Calculated properties

1. thermally activated (plasma-free) ALD of Mo<sub>3</sub>Si on Mo<sub>3</sub>Si(110) with Si termination, exposures in the order MoI<sub>4</sub>, SiCl<sub>4</sub>, H<sub>2</sub>, doses: 10 Pa for 2 s then 100 Pa for 10 s then 100 Pa for 10 s, with 5 s purges: a mean-field microkinetic model on rev-vdW-DF2 (worse than guessing on published processes) (remark: this model missed its lab check; growth from the precursor alone may be false; no growth of Mo3Si, with solid MoI2 favoured; that may be false, as this functional puts deposition too far uphill; not yet steady) net Mo gain per ALD cycle at a substrate temperature of 100 °C 0.0073 atoms/nm², net Si gain per ALD cycle at a substrate temperature of 100 °C 0.00 atoms/nm²
2. bcc tantalum, Mn on a lattice site neighboring a monovacancy, in the lowest-energy configuration along its migration path: RPBE (remark: the same calculation in PBEsol missed its lab check) relaxation volume -16.2 Å3
3. gas-phase dissociative ionization e⁻ + SiH2Et2 → SiH2Et⁺ + C2H5 + 2 e⁻: B2GP-PLYP-D3(BJ)//ωB97X-D3(BJ) (remark: not checked against measurements) thermochemical threshold at 0 K 10.61 eV
4. a-Si<sub>3</sub>N<sub>4</sub> with 4.3 NH<sub>2</sub>/nm² and 4.3 NH/nm², bis(ethylcyclopentadienyl)ruthenium adsorbed on a full inhibitor layer of butanoic acid (bound by nPrCOOH + NH2* → C4H7O2* + NH3; 4.3 per nm²), at a gas pressure of 10 Pa, in a 1.16 nm² simulation cell: transition-state theory on HSE06-D3(BJ)//r2SCAN+rVV10 (remark: not checked against measurements; one patch of a glass that a learned potential made; the slab has a lower form; with estimated vibrations) log10 of the equilibrium site occupancy (fraction of sites) by the intact molecule at 250 °C, neglecting reactions -7.4
5. 2H-MoSe2 in P63/mmc, Si on Se's site: r2SCAN+rVV10 with HSE06 band edges (remark: a further charge may be stable) highest stable charge state 0.00 e, lower end of the stable charge-state range -1 e
6. amorphous In-Ga-Zn oxide (In:Ga:Zn = 10:1:1), In atom (bonded to 5 O; 3.62 Å from the defect) at an O vacancy holding one H (charge -1; as H on metal; the missing O was bonded to 3 In; nearest metals Ga at 1.6 Å, In at 2.1 Å, In at 2.1 Å, In at 2.2 Å and In at 3.9 Å): LAK on r2SCAN geometries (remark: such values missed their lab check, which had only other elements; a learned potential made the glass; it may ionize in a larger cell; metals trap two of the electrons, and in HSE06 such forms are almost never as stable as charge +1) ¹¹⁵In NQCC (C_Q) 197 MHz
7. Si (silicon) in Fd-3m, As solute atom at an Si lattice site, coherent TB on (111),, q = +1: HSE06 on r2SCAN geometries (remark: not checked against measurements) segregation energy at the site closest to the fault plane (negative = bound) -0.013 eV
8. amorphous oxide of In and Zn in the atomic ratio 1:1, Zn atom (neighbours O at 1.91, 1.94, 2.03 and 2.03 Å; nearest metal Zn at 2.94 Å; 4.0 Å from the defect) at an O vacancy (charge +2; the missing O was bonded to 4 In; nearest metals In at 2.1 Å, In at 2.3 Å, In at 2.6 Å, In at 2.7 Å and Zn at 3.0 Å): r2SCAN (remark: such values missed their lab check; a learned potential made the glass; includes a lasting rearrangement of the glass) ⁶⁷Zn NMR quadrupolar coupling parameter C_Q 34.8 MHz, η<sub>Q</sub> 0.21
9. reduced-density amorphous InGaZnO<sub>4</sub> (ρ = 4.75 g cm⁻³), O atom (bonded to 2 In, 1 Ga and 1 Zn; 2.94 Å from the defect) at an O vacancy (charge 0; the missing O was bonded to 2 In and 1 Zn; nearest metals In at 1.8 Å, Zn at 2.2 Å, In at 2.5 Å, Ga at 3.3 Å and In at 3.6 Å): LAK on r2SCAN geometries (remark: such values missed their lab check; a learned potential made the glass; includes a lasting rearrangement of the glass) ¹⁷O NMR quadrupolar coupling parameter C_Q 2.82 MHz
10. polar orthorhombic (Pca2_1) ZrO<sub>2</sub>, Y on 12.5% of cation sites, Ge on 6.25% of cation sites, compensating O vacancies on 3.12% of O sites, 0 GPa, Zr<sub>26</sub>Y<sub>4</sub>Ge<sub>2</sub>O<sub>62</sub> quasirandom supercell, single configuration, single domain, 1-axis on the long axis, 3-axis on the polarization vector as defined from cubic fluorite: PBEsol (remark: not checked against measurements) d31 7.5 pm/V, d32 -3.5 pm/V, d15 3.2 pm/V, d24 19.6 pm/V
11. the gas-phase dissociative electron attachment e⁻ + SiOCl → SiO⁻ + Cl: PBE0-D3(BJ)//ωB97X-D3(BJ) (remark: not checked against measurements) thermochemical threshold at 0 K 1.82 eV
12. H-elimination step cyclo[CH<sub>2</sub>CH<sub>2</sub>CH<sub>2</sub>CH<sub>2</sub>CH<sub>2</sub>CH<sub>2</sub>CH<sub>2</sub>CH]* → cyclo[CH<sub>2</sub>CH<sub>2</sub>CH<sub>2</sub>CH<sub>2</sub>CH<sub>2</sub>CH<sub>2</sub>CHCH]* + H* on an Ir(111) slab: rev-vdW-DF2 (remark: not checked against measurements) ΔE of reaction with adsorbates at infinite separation -0.41 eV
13. CaTiO<sub>3</sub> with the perovskite structure, (110)-oriented film under -2% biaxial strain, Pnma phase: PBEsol (remark: not checked against measurements) total-energy difference (strained minus stress-free cell) 28.3 meV per formula unit, average in-plane stress σ<sub>avg</sub> (> 0 for tension) -5.5 GPa
14. gas-phase dissociative electron attachment e⁻ + InEt2Cl → InEt2⁻ + Cl: r2SCAN-D4//ωB97X-D3(BJ) (remark: not checked against measurements) thermochemical threshold at 0 K 3.11 eV
15. amorphous HfO2 with 6.7 OH per nm², full inhibitor layer of tris(dimethylamino)(methyl)silane (bound by SiMe(NMe2)3 + H* → SiC5H15N2* + C2H7N), 1.19 nm² cell, 1.7 molecules per nm²: rev-vdW-DF2//r2SCAN+rVV10 (remark: r2SCAN+rVV10 missed its lab check on layers' densities and losses; one patch of a glass that a learned potential made; this layer may not form) mean reaction energy per molecule -1.27 eV, reaction energy for refilling the vacancy left by the most weakly bound molecule -1.26 eV
16. vapor-phase SiH<sub>4</sub> addition to MoO<sub>2</sub>Cl<sub>2</sub> producing Mo(SiH<sub>3</sub>O)(OH)Cl<sub>2</sub>: transition-state theory with Eckart tunneling on r2SCAN-D4//ωB97X-D3(BJ) (remark: not checked against measurements; needs a change of spin, so may be far slower; may be far slower at low pressure; a path in another spin may be far faster) singlet-channel log₁₀[k<sub>∞</sub>(100 °C)/(cm³ molecule⁻¹ s⁻¹)] -34.4, singlet-channel log₁₀[k<sub>∞</sub>(200 °C)/(cm³ molecule⁻¹ s⁻¹)] -30.1, singlet-channel log₁₀[k<sub>∞</sub>(300 °C)/(cm³ molecule⁻¹ s⁻¹)] -27.2, singlet-channel log₁₀[k<sub>∞</sub>(400 °C)/(cm³ molecule⁻¹ s⁻¹)] -25.1
17. clean RuAl(110) surface, C atom (bonded to 2 O, and to Ru of the surface) of intact adsorbed CO2, adsorbate coverage of 1.00 per nm²: r2SCAN+rVV10 C-O bond length (min) 1.23 Å, largest bond length d(C–O) 1.24 Å, d(C–Ru_surf) 2.03 Å, perpendicular height above the outermost heavy atom of the adsorbate-free substrate 1.9 Å
18. amorphous oxide of In and Zn in the atomic ratio 1:3, O atom (bonded to 3 In and 2 Zn; 3.48 Å from the defect) at interstitial H (charge +1; as a hydroxyl; nearest metals Zn at 2.4 Å, Zn at 2.5 Å, Zn at 2.5 Å, Zn at 2.5 Å and In at 2.6 Å): LAK on r2SCAN geometries (remark: such values missed their lab check; a learned potential made the glass; the sign means little, as η is near 1) ¹⁷O NMR quadrupolar coupling parameter C_Q -1.34 MHz
19. Al(CH3)3F* + RuF4* → Al(CH3)2F* + Ru(CH3)F4* on Ru(0001): harmonic transition-state theory on rev-vdW-DF2 (remark: this method missed its lab check on barriers; a bond is so stretched that an adsorbate may be little more than its pieces; a pose with a barely broken bond is lower; the path may not begin at the reactant's pose; only an estimate, as no saddle converged; a reactant or product has no intact minimum; further bonds break past the saddle) log10 of the site-normalized forward rate constant in s⁻¹ at unit coverages, 200 °C -2.9, log10 of the site-normalized forward rate constant in s⁻¹ at unit coverages, 300 °C -0.2, log10 of the site-normalized forward rate constant in s⁻¹ at unit coverages, 400 °C 1.7
20. NiI* → Ni* + I* on the Al,Ni-terminated (110) face of NiAl: rev-vdW-DF2 (remark: this method missed its lab check) reaction barrier measured from the adsorbed reactant 0.41 eV
21. gas-phase ligand exchange between Rh(CH<sub>2</sub>CHCH<sub>2</sub>)<sub>3</sub> and BH<sub>3</sub> to form RhH(CH<sub>2</sub>CHCH<sub>2</sub>)<sub>2</sub> and BH<sub>2</sub>CH<sub>2</sub>CHCH<sub>2</sub>: PW6B95-D3(BJ)//ωB97X-D3(BJ) (remark: not checked against measurements; a lower saddle may exist) relative enthalpy ΔH of the singlet TS in step 1 of 2 at 298 K (separated reactants as zero) -1.0 kJ mol⁻¹
22. rocksalt tin antimonide in Fm-3m, r2SCAN-relaxed structure: PBEsol + Boltzmann transport with a constant mean free path (remark: not checked against measurements; without dispersion, so weakly bound layers or chains may lie too far apart) transverse orbital magnetoresistance ratio averaged over three axes for field times mean free path of 100 T nm 1.1 %, transverse orbital magnetoresistance ratio averaged over three axes for field times mean free path of 1000 T nm 25 %, longitudinal orbital magnetoresistance Δρ/ρ at Bℓ = 100 T nm, averaged over three axes 0.22 %, longitudinal orbital magnetoresistance Δρ/ρ at Bℓ = 1000 T nm, averaged over three axes 6.6 %
23. wurtzite AlN doped with Be on 6.25% of cation sites and charge-compensated by vacancies on 2.08% of the N sites, zero pressure, one Al<sub>45</sub>Be<sub>3</sub>N<sub>47</sub> SQS: r2SCAN+rVV10 (remark: this method missed its lab check) ordinary component of the high-frequency dielectric tensor, E ⊥ c 4.23, ε<sub>∞</sub>,∥ 4.45
24. the reaction Rh(CH2CHCH)* → Rh* + CH2CHCH* on Si-terminated MnP-type RhSi(011) (axes b < a < c): RPBE//rev-vdW-DF2 (remark: this method puts whole depositions too far uphill) ΔE of reaction with adsorbates at infinite separation 0.17 eV